{"compound": "AgHg2InS4", "space_group": "I-42m, #121", "method": "PET-MAD-S 1.6 (machine-learned potential)", "volume [Å³/atom]": 25.3}
{"compound": "Mo2CuRh", "space_group": "I4/mmm, #139", "system": "lattice fixed to that of Mo2IrRh", "method": "LDA", "theoretical band gap [eV]": 0.00}
{"compound": "MoSn2", "space_group": "I4/mcm", "method": "HSEsol+SOC", "theoretical band gap [eV]": 0.00}
{"compound": "TiNb2Cr", "space_group": "P4/mmm, #123", "method": "PBEsol", "formation energy [eV/atom]": 0.07}
{"compound": "Ta3NbMo2C6", "space_group": "P3m1, #156", "method": "PET-OMAD-S (machine-learned potential)", "formation energy [eV/atom]": -0.42}
{"compound": "Li2InScSe3S", "space_group": "P1", "method": "r2SCAN", "hole mass (harmonic mean over directions) [m_e]": 1.153}
{"compound": "MgAl2Se4", "space_group": "I-42m, #121", "system": "(001) in-plane biaxial strain of +3%", "method": "r2SCAN+D3(BJ)", "lowest optical phonon at the zone centre (negative if imaginary) [cm⁻¹]": 97.14, "mean electronic relative permittivity": 5.028, "long-wavelength refractive index (mean over directions)": 2.242, "birefringence (extraordinary less ordinary index)": -0.086}
{"compound": "SrNb2S6", "space_group": "C2/m, #12", "method": "SevenNet-0 (machine-learned potential)", "lowest optical phonon at the zone centre (negative if imaginary) [cm⁻¹]": -29.16}
{"compound": "TeSe2", "space_group": "C2/m, #12", "system": "uniaxial strain ε = -1% along [001]", "method": "optPBE-vdW", "energy relative to the unstrained cell [meV/atom]": 0.320, "uniaxial stress, positive in tension [GPa]": -0.360}
{"compound": "Ga2Al3As5", "space_group": "C2", "method": "PET-OMAD-S (machine-learned potential)", "remark": "without LO-TO splitting", "highest zone-center phonon frequency [cm-1]": 347}
{"compound": "LuAlSi2O7", "space_group": "C2, #5", "method": "TASK", "mean electron effective mass [m_e]": 0.53}
{"compound": "Mo6B3C", "space_group": "Amm2", "system": "-1.5% biaxial strain in the (001) plane, other dimensions held", "method": "r2SCAN", "lowest optical phonon at the zone centre (negative if imaginary) [cm⁻¹]": 134.1}
{"compound": "Pt4Sb", "space_group": "I4/m, #87", "method": "LDA", "volume [Å³/atom]": 16.0}
{"compound": "Y4HfZrN6", "space_group": "C2/m, #12", "system": "(001) in-plane biaxial strain of -1.2%", "method": "TM", "density of states within about 0.4 eV of the Fermi level [states/eV per atom]": 0.189}
{"compound": "Na2ScGaS4", "space_group": "I-4, #82", "method": "PET-OMAD-S (machine-learned potential)", "lowest optical phonon at the zone centre (negative if imaginary) [cm⁻¹]": 90.29}
{"compound": "InGa4P3Sb2", "space_group": "R3m, #160", "method": "SevenNet-l3i5 (machine-learned potential)", "lowest optical phonon at the zone centre (negative if imaginary) [cm⁻¹]": 36.60}
{"compound": "LiLa2AuO2Te2", "space_group": "P-4m2, #115", "method": "r2SCAN+D4", "theoretical band gap [eV]": 1.57}
{"compound": "Mg2NiZn3", "space_group": "R-3m", "method": "PET-OMat-S (machine-learned potential)", "lowest optical phonon at the zone centre (negative if imaginary) [cm⁻¹]": 91.10}
{"compound": "PNO", "space_group": "I212121", "system": "-0.8% uniaxial strain along [100]", "method": "RS-DDH", "theoretical band gap [eV]": 8.11}
{"compound": "CaCoOS", "space_group": "Cmc21, #36", "method": "r2SCAN0", "theoretical band gap [eV]": 4.60}
{"compound": "MgInZr8Ag2", "space_group": "I4/mmm, #139", "method": "MACE-MPA-0 (machine-learned potential)", "formation energy [eV/atom]": -0.13}
{"compound": "GaB2P2Sb", "space_group": "P3m1, #156", "method": "HSE06", "volume [Å³/atom]": 16.6}
{"compound": "AuCuAg", "space_group": "P3m1", "method": "PBEsol", "volume [Å³/atom]": 15.2}
{"compound": "BaCuAl3", "space_group": "I4mm, #107", "method": "optPBE-vdW", "formation energy [eV/atom]": -0.30}